Relaxed structures from a DFT study of interstitial H near the interface of SiO2 on the polar faces of 4H-SiC (model 3)

They can include metastable forms and reference structures, such as a clean host or a free molecule. Learned potentials proposed many of the starting structures, and made any amorphous part.

A periodic cell (C182H17O124Si238, net moment 1 μB), relaxed in HSE06:
561
Lattice="10.6704 11.089 0 -11.524 11.089 0 -0.2774 0.1456 26.3739" pbc="T T T"
C 4.115 4.496 0.612
C 3.269 7.486 0.593
C 3.685 15.583 0.616
C 2.843 18.573 0.595
C -0.973 3.015 0.742
C -5.594 9.644 0.688
C 5.503 9.648 0.688
C -3.496 11.878 0.68
C 7.602 11.88 0.682
C -6.5 12.616 0.708
C 4.597 12.616 0.713
C -1.398 14.103 0.738
C -4.394 14.855 0.682
C 6.699 14.853 0.691
C 0.033 0.055 0.757
C 1.951 2.184 0.757
C 1.149 5.221 0.756
C -1.806 5.969 0.801
C -4.791 6.709 0.773
C 6.307 6.711 0.768
C 0.329 8.172 0.801
C -2.589 8.98 0.821
C 8.508 8.979 0.822
C -8.69 10.413 0.839
C 2.407 10.413 0.84
C -0.393 11.144 0.757
C 1.526 13.273 0.757
C 0.722 16.311 0.755
C -2.232 17.059 0.799
C -0.097 19.263 0.801
Si -7.816 13.841 1.245
Si 3.282 13.841 1.248
Si 0.721 3.499 1.349
Si -2.256 4.244 1.332
Si 2.86 5.741 1.272
Si -6.091 7.941 1.31
Si 5.006 7.943 1.307
Si -6.915 10.885 1.288
Si 4.182 10.886 1.292
Si -1.756 12.355 1.282
Si 9.34 12.355 1.286
Si -4.792 13.118 1.315
Si 6.305 13.116 1.321
Si 0.295 14.588 1.347
Si -2.68 15.334 1.326
Si -5.682 16.072 1.308
Si 5.413 16.071 1.314
Si 2.433 16.83 1.275
Si -0.111 6.456 1.377
Si -3.074 7.205 1.356
Si 2.025 8.66 1.379
Si -0.872 9.446 1.414
Si -3.926 10.182 1.373
Si 7.172 10.184 1.373
Si -0.536 17.547 1.376
Si -3.5 18.295 1.356
Si 1.599 19.749 1.38
Si -1.299 20.536 1.415
Si -9.903 11.635 1.63
Si 1.194 11.635 1.629
C 0.742 3.499 3.239
C -2.248 4.238 3.224
C 2.88 5.731 3.182
C -3.085 7.216 3.239
C -6.093 7.942 3.205
C 5.005 7.942 3.202
C -3.935 10.163 3.243
C 7.163 10.163 3.245
C -6.934 10.888 3.201
C 4.165 10.889 3.204
C -1.798 12.366 3.203
C 9.299 12.366 3.208
C -4.801 13.112 3.201
C 6.297 13.111 3.208
C -7.807 13.851 3.17
C 3.292 13.851 3.173
C 0.317 14.589 3.236
C -2.673 15.327 3.219
C -5.67 16.07 3.197
C 5.427 16.07 3.203
C 2.455 16.821 3.184
C -3.512 18.306 3.237
C -0.102 6.459 3.259
C 2.037 8.666 3.264
C -0.923 9.426 3.289
C -0.528 17.55 3.257
C 1.61 19.756 3.265
C -1.35 20.516 3.29
C -9.914 11.633 3.419
C 1.185 11.634 3.417
Si 2.453 4.003 3.833
Si -3.526 5.476 3.843
Si 4.579 6.216 3.833
Si -5.228 11.389 3.846
Si -3.089 13.6 3.836
Si 8.008 13.599 3.843
Si -6.093 14.346 3.82
Si 5.006 14.345 3.825
Si 2.029 15.092 3.833
Si -3.953 16.565 3.838
Si 4.153 17.305 3.837
Si 0.307 1.794 3.913
Si -0.538 4.737 3.868
Si 1.606 6.945 3.874
Si -1.376 7.697 3.883
Si -4.378 8.433 3.852
Si 6.718 8.433 3.85
Si -7.358 9.17 3.864
Si 3.739 9.169 3.863
Si 0.766 9.887 3.946
Si -2.221 10.654 3.872
Si 8.876 10.654 3.878
Si 5.871 11.387 3.852
Si -8.184 12.138 3.889
Si 2.915 12.139 3.89
Si -0.119 12.884 3.908
Si -0.963 15.827 3.862
Si 1.181 18.034 3.875
Si -1.802 18.787 3.883
Si 0.338 20.976 3.949
C 2.456 4.001 5.736
C -3.522 5.476 5.739
C 4.582 6.217 5.728
C -4.378 8.429 5.743
C 6.718 8.428 5.741
C -5.228 11.386 5.736
C 5.872 11.384 5.744
C -3.09 13.603 5.732
C 8.007 13.602 5.74
C -6.087 14.347 5.717
C 5.014 14.346 5.723
C 2.035 15.092 5.734
C -3.95 16.565 5.732
C 4.159 17.306 5.733
C 0.317 1.789 5.791
C -0.53 4.74 5.76
C 1.607 6.952 5.765
C -1.38 7.697 5.771
C -7.359 9.175 5.757
C 3.737 9.174 5.756
C 0.762 9.903 5.815
C 8.867 10.65 5.768
C -2.23 10.65 5.761
C -8.198 12.136 5.773
C 2.902 12.138 5.774
C -0.108 12.879 5.785
C -0.954 15.831 5.754
C 1.185 18.041 5.766
C -1.806 18.786 5.771
C 0.333 20.991 5.821
Si -4.804 13.114 6.344
Si -5.662 16.074 6.345
Si 0.752 3.514 6.392
Si -2.238 4.243 6.363
Si 2.883 5.721 6.375
Si -0.099 6.465 6.391
Si -3.091 7.201 6.37
Si -6.084 7.937 6.371
Si 5.011 7.936 6.368
Si 2.039 8.67 6.408
Si -0.952 9.418 6.404
Si 7.154 10.148 6.369
Si -3.945 10.153 6.361
Si -6.928 10.896 6.381
Si 4.17 10.894 6.382
Si -9.915 11.643 6.407
Si 1.184 11.645 6.401
Si -1.813 12.376 6.378
Si 9.285 12.376 6.389
Si 6.295 13.112 6.354
Si -7.787 13.864 6.369
Si 3.314 13.866 6.372
Si 0.33 14.605 6.383
Si -2.662 15.334 6.352
Si 5.438 16.072 6.353
Si 2.462 16.81 6.379
Si -0.522 17.555 6.387
Si -3.518 18.289 6.364
Si 1.614 19.759 6.411
Si -1.381 20.505 6.412
C -2.23 4.247 8.244
C -3.944 10.149 8.241
C -1.807 12.374 8.25
C -4.807 13.112 8.224
C 6.293 13.108 8.237
C -7.795 13.863 8.249
C -2.652 15.339 8.231
C -5.665 16.075 8.23
C 5.439 16.072 8.239
C -3.51 18.291 8.245
C 0.754 3.513 8.283
C 2.879 5.724 8.264
C -0.094 6.475 8.28
C -3.083 7.205 8.255
C -6.087 7.934 8.258
C 5.007 7.932 8.255
C 2.033 8.674 8.295
C -0.946 9.426 8.287
C 7.156 10.137 8.253
C -6.936 10.893 8.261
C 4.161 10.889 8.26
C -9.92 11.645 8.3
C 1.181 11.647 8.292
C 9.289 12.373 8.264
C 3.309 13.867 8.253
C 0.337 14.606 8.27
C 2.461 16.813 8.27
C -0.514 17.565 8.275
C 1.61 19.765 8.298
C -1.378 20.51 8.3
Si -3.942 3.753 8.848
Si -3.516 11.879 8.848
Si -4.368 14.845 8.825
Si 2.037 2.284 8.922
Si -0.96 3.007 8.892
Si 4.149 4.489 8.884
Si 1.177 5.239 8.915
Si -1.799 5.972 8.886
Si -4.792 6.709 8.867
Si 6.307 6.712 8.86
Si 3.304 7.437 8.918
Si 0.327 8.197 8.94
Si -2.651 8.934 8.891
Si -5.652 9.66 8.876
Si 5.443 9.655 8.877
Si -8.64 10.404 8.916
Si 2.456 10.401 8.911
Si 10.561 11.148 8.932
Si -0.532 11.153 8.919
Si 7.582 11.867 8.857
Si -6.523 12.628 8.866
Si 4.574 12.622 8.867
Si 1.616 13.375 8.915
Si -1.375 14.096 8.866
Si 3.734 15.581 8.899
Si 0.757 16.33 8.91
Si -2.222 17.069 8.873
Si 2.881 18.529 8.921
Si -0.095 19.286 8.942
Si -3.079 20.001 8.912
C -3.94 3.745 10.717
C -4.78 6.711 10.744
C 7.577 11.847 10.723
C -3.521 11.874 10.716
C -6.533 12.628 10.747
C 4.559 12.615 10.744
C -1.371 14.088 10.742
C -4.361 14.85 10.685
C -5.206 17.804 10.734
C -0.118 0.068 10.841
C -0.966 3.001 10.78
C 4.141 4.49 10.775
C 1.17 5.242 10.812
C -1.786 5.975 10.774
C 3.293 7.431 10.826
C -2.634 8.944 10.779
C 5.441 9.644 10.759
C -5.653 9.654 10.759
C -8.644 10.41 10.81
C 2.45 10.402 10.803
C -0.536 11.167 10.826
C -9.486 13.382 10.829
C 1.623 13.384 10.82
C 3.735 15.583 10.8
C 0.756 16.334 10.807
C -2.2 17.074 10.755
C 2.873 18.525 10.828
C -3.064 19.987 10.819
C 0.33 8.21 10.859
C -0.086 19.301 10.859
Si -5.204 4.981 11.349
Si -4.804 13.12 11.265
Si 6.288 13.087 11.266
Si -2.641 15.34 11.295
Si -5.652 16.076 11.29
Si 0.729 3.52 11.418
Si -2.243 4.247 11.367
Si -3.065 7.211 11.36
Si -6.073 7.921 11.379
Si 5.019 7.914 11.379
Si 7.157 10.126 11.367
Si -3.941 10.158 11.358
Si -6.926 10.896 11.383
Si 4.166 10.882 11.38
Si -9.922 11.652 11.438
Si 1.183 11.655 11.427
Si -1.856 12.392 11.41
Si 9.23 12.379 11.432
Si 0.316 14.61 11.402
Si -3.498 18.244 11.422
Si 2.865 5.702 11.47
Si -0.094 6.478 11.462
Si -9.045 8.7 11.489
Si 2.044 8.695 11.487
Si -0.946 9.455 11.491
Si -7.767 13.871 11.465
Si 3.338 13.867 11.465
Si 2.451 16.796 11.476
Si -0.508 17.57 11.456
Si -1.373 20.526 11.505
C 6.272 13.039 13.061
C -4.809 13.103 13.072
C -2.611 15.352 13.116
C -5.669 16.082 13.102
C -2.252 4.265 13.232
C -5.189 4.981 13.197
C -3.041 7.248 13.218
C -6.063 7.886 13.25
C 5.023 7.874 13.25
C -3.954 10.15 13.231
C 7.149 10.086 13.234
C 0.692 3.527 13.296
C -6.905 10.892 13.266
C 4.182 10.865 13.263
C -9.925 11.688 13.321
C 1.188 11.691 13.308
C -1.909 12.41 13.333
C 0.29 14.618 13.28
C -3.492 18.191 13.344
C 2.854 5.678 13.428
C -0.078 6.492 13.381
C -9.01 8.729 13.425
C 2.075 8.72 13.424
C 9.166 12.391 13.358
C -7.732 13.877 13.443
C 3.379 13.874 13.437
C 2.448 16.772 13.43
C -0.48 17.583 13.374
C -0.93 9.494 13.452
C -1.364 20.549 13.46
Si 0.223 1.803 13.844
Si -3.502 5.536 13.809
Si 4.626 6.133 13.846
Si 6.739 8.337 13.819
Si -4.352 8.404 13.791
Si -5.199 11.445 13.753
Si 5.895 11.372 13.751
Si -0.182 12.897 13.824
Si -3.241 13.757 13.836
Si -0.599 4.766 13.919
Si -8.166 12.118 13.912
Si 2.941 12.114 13.904
Si 7.798 13.7 13.889
Si 5.232 14.341 13.888
Si -5.875 14.401 13.871
Si -1.005 15.858 13.876
Si -3.986 16.358 13.856
Si 4.215 17.232 13.875
Si 2.38 3.916 14.035
Si 1.637 6.996 14.034
Si -1.382 7.729 13.967
Si 3.85 9.147 13.957
Si -7.233 9.167 13.953
Si 8.778 10.646 13.98
Si -2.314 10.686 13.971
Si 1.971 15.008 14.029
Si 1.232 18.091 14.033
Si -1.807 18.774 13.998
Si -10.289 9.999 14.059
Si 0.814 10.01 14.052
C -4.359 14.828 15.08
C 6.561 14.26 15.313
H -1.477 7.669 15.444
O 6.701 8.224 15.441
O -4.364 8.264 15.413
O 6.011 11.464 15.377
O -5.063 11.661 15.368
O -0.331 12.965 15.435
O 0.075 1.882 15.455
O 4.843 5.906 15.454
O -8.101 11.927 15.533
O 3.005 11.936 15.527
O -1.308 15.931 15.507
O 4.391 17.036 15.485
H -1.83 18.747 15.479
O -0.85 4.836 15.55
O -6.843 9.14 15.579
O 4.222 9.099 15.59
O 8.476 10.616 15.617
O -2.628 10.699 15.604
O 2.048 3.632 15.666
O 1.747 7.186 15.673
O -10.086 10.248 15.704
O 1.022 10.258 15.698
O 1.629 14.73 15.659
O 1.355 18.285 15.672
H -3.88 4.077 15.876
H 6.314 13.487 16.024
H -4.353 14.823 16.164
Si 7.125 10.988 16.448
Si -3.973 11.112 16.427
Si 1.011 2.652 16.516
Si -5.51 8.738 16.455
Si 5.547 8.689 16.476
Si 0.59 13.744 16.501
Si -9.128 11.257 16.586
Si 1.979 11.267 16.581
Si 4.7 6 17.049
Si -0.569 4.885 17.135
Si -6.376 6.057 17.079
Si -1 15.98 17.092
Si 1.864 6.757 17.23
O -4.767 9.945 17.241
Si 1.444 17.858 17.231
O 6.323 9.854 17.297
O -9.822 12.536 17.322
O 1.282 12.546 17.316
O 0.022 3.431 17.53
O 0.594 5.881 17.543
O 3.167 5.857 17.471
O -5.831 7.534 17.482
O 5.218 7.475 17.485
O 7.482 12.179 17.461
O -3.606 12.288 17.452
O -0.42 14.522 17.493
O 0.18 16.957 17.496
O 2.767 17.003 17.524
O -8.386 10.536 17.811
O 2.727 10.547 17.805
O -6.036 15.893 17.769
O 5.088 15.947 17.788
O -2.184 16.589 18.018
O -1.761 5.488 18.055
O 1.849 7.857 18.416
O 1.384 18.957 18.413
Si -3.911 12.742 18.949
Si 7.176 12.696 18.939
O 6.613 14.209 18.941
O -4.478 14.252 19.005
Si -5.794 15.169 19.19
Si 5.332 15.165 19.177
O -0.567 7.662 19.425
Si -8.517 10.53 19.424
Si 2.595 10.54 19.418
Si -1.895 17.362 19.441
O -1.013 18.738 19.434
Si -1.456 6.291 19.458
O -7.044 14.245 19.635
O 4.067 14.26 19.627
Si 0.933 8.227 19.715
O 6.096 11.742 19.687
O -4.983 11.758 19.672
Si 0.483 19.313 19.723
O -9.939 9.833 19.843
O 1.174 9.837 19.829
O 8.568 12.642 19.762
O -2.518 12.671 19.771
O -7.265 9.613 19.913
O 3.842 9.622 19.918
O -2.902 6.727 20.008
O -3.347 17.775 19.991
O -8.459 12.024 20.064
O 2.652 12.035 20.055
O -5.034 5.179 20.314
O -5.537 16.309 20.3
O -0.679 5.21 20.394
O -1.115 16.267 20.361
O -5.241 7.83 20.502
O 5.884 7.868 20.511
Si -4.305 6.543 20.773
Si -7.669 13.256 20.765
Si 3.435 13.273 20.756
Si -4.748 17.637 20.768
Si -6.319 8.92 21.027
Si 4.783 8.933 21.037
O 1.378 7.634 21.166
O 0.938 18.716 21.171
Si -5.233 11.672 21.282
Si 5.855 11.681 21.298
Si 8.635 12.747 21.366
Si -2.462 12.761 21.377
O -5.491 10.138 21.723
O -6.491 12.603 21.664
O 4.607 12.629 21.67
O 2.513 14.149 21.746
O -1.65 3.154 21.776
Si -0.734 4.473 21.827
O 5.585 10.154 21.756
O -8.58 14.136 21.762
O -2.091 14.256 21.807
Si -1.164 15.57 21.815
O -7.285 8.138 22.047
O 3.824 8.126 22.044
O -1.398 11.734 22.011
O 9.694 11.718 22.006
O -3.914 12.314 21.964
O 7.182 12.32 21.967
O 2.79 5.699 22.097
O 2.368 16.793 22.096
Si 2.478 7.278 22.299
O -4.409 17.442 22.343
Si 2.046 18.369 22.3
O 0.707 4.125 22.436
O -3.972 6.374 22.351
O 0.277 15.225 22.425
Si 2.305 4.249 22.625
Si 1.876 15.344 22.618
O -1.467 5.482 22.83
O -1.882 16.617 22.792
O -2.342 9.636 23.279
O 8.768 9.617 23.279
Si -2.851 5.985 23.436
Si -3.277 17.065 23.421
Si 9.503 11.049 23.456
Si -1.595 11.061 23.459
O 2.03 7.601 23.859
O 1.603 18.684 23.864
O -11.224 11.044 24.127
O -0.127 11.043 24.129
O 2.708 4.189 24.209
O 2.274 15.276 24.203
O -2.416 7.275 24.285
O -2.879 18.348 24.296
Si -3.024 8.733 24.434
Si -3.456 19.819 24.436
O -3.388 4.949 24.522
O -4.628 8.616 24.547
O 6.462 8.641 24.538
O -2.504 11.918 24.474
O 8.589 11.897 24.471
O -3.771 15.989 24.491
O -6.253 15.214 24.623
O 4.829 15.178 24.634
O -7.121 9.095 24.698
O 3.969 9.108 24.699
O -5.136 11.094 24.682
O 5.945 11.121 24.69
O -4.396 13.511 24.677
O 6.745 13.533 24.677
O 4.076 6.401 24.771
O 3.651 17.478 24.772
Si 3.911 4.82 25.117
Si -7.921 7.72 25.058
Si 3.173 7.731 25.057
Si 3.478 15.897 25.119
Si -5.703 9.665 25.209
Si 5.386 9.683 25.208
Si -3.937 12.077 25.202
Si 7.163 12.086 25.203
Si -4.774 14.961 25.204
Si 6.316 14.965 25.215
Si -10.705 11.489 25.579
Si 0.394 11.488 25.579
O 1.36 1.969 25.732
O 0.937 13.057 25.732
O -2.541 9.408 25.812
O 8.558 9.4 25.812
O -9.358 10.557 25.807
O 1.741 10.556 25.807
H -1.216 3.183 26.019
H 0.815 5.358 26.032
H 6.05 6.86 26.048
H -6.772 12.744 25.984
H 4.327 12.745 25.989
H -1.64 14.272 26.015
H 0.392 16.45 26.031
H -2.053 6.133 26.086
H -5.049 6.855 26.052
H 0.05 8.328 26.078
H -2.479 17.225 26.083
H -0.375 19.421 26.078
